{"compound": "free-standing (101) slab of tetragonal (P42/nmc) ZrO2 with 6 cation layers", "system": "indexed on a 3.6 × 3.6 × 5.2 Å cell, bare, doped with 1 Si for Zr per 45 Å² cell, dopants in the outermost cation layer", "method": "r²SCAN+rVV10", "remark": "this method missed its lab check", "dopant segregation energy referenced to the film's central layers (negative when segregation is favoured) [eV per Si]": -0.120}